{"formula": "Hf2Zr3TiN6", "sg": "C2/m", "case": "Sc substituting for Hf, 1 in 6", "xc": "r2SCAN meta-GGA", "substitution energy [eV]": -0.79}